Simulation summary

According to r²SCAN, monoclinic Cu1 Nb1 Te2 in #11 has a mean atomic volume of 23 Å³ per atom.